First-principles data

| compound | theory | remark | solute segregation energy from the preferred site in bulk iridium (negative for binding) [eV] |
|---|---|---|---|
| Bi diffusion along the Σ5(210)[001] STGB in fcc Ir | RPBE | the same calculation in r2SCAN missed its lab check | -2.42 |